DFT results

* wurtzite aluminum nitride, (C_N–Ga_Al) defect complex, charge +1, spin 1, about C1 symmetry, nucleus: N with 3 Al at 1.89 to 1.90 Å and 1 Ga at 1.94 Å, 3.11 Å from the atom with the most spin: PBEsol on HSE06 geometries isotropic ¹⁴N hyperfine coupling a 1.39 MHz, axial ¹⁴N hyperfine coupling b (A∥ = a + 2b) 2.24 MHz, quadrupole coupling eQVzz/h of ¹⁴N 1.44 MHz, net spin on the atom (in its Voronoi cell) 0.085 electrons
* cubic boron nitride, (O_N–V_B) defect complex, charge +1, spin 3/2, about C3v symmetry, nucleus: N with 3 B at 1.53 Å, with the most spin, mean of 3 alike: PBEsol on HSE06 geometries (remark: a state with opposed spins is lower; not HSE06's ground state) isotropic ¹⁴N hyperfine coupling a 9.19 MHz, axial ¹⁴N hyperfine coupling b (A∥ = a + 2b) 9.78 MHz, quadrupole coupling eQVzz/h of ¹⁴N 1.70 MHz, net spin on the atom (in its Voronoi cell) 0.577 electrons
* wurtzite gallium nitride, Re_Ga defect, charge +3, spin 1/2, about Cs symmetry, nucleus: N with 1 Re at 1.88 Å and 3 Ga at 2.08 to 2.09 Å, 1.88 Å from the atom with the most spin: HSE06 isotropic ¹⁴N hyperfine coupling a -0.96 MHz, axial ¹⁴N hyperfine coupling b (A∥ = a + 2b) 4.16 MHz, quadrupole coupling eQVzz/h of ¹⁴N -0.80 MHz, field-gradient asymmetry η 0.57, net spin on the atom (in its Voronoi cell) 0.064 electrons, net p spin on the atom (in its PAW sphere) 0.029 electrons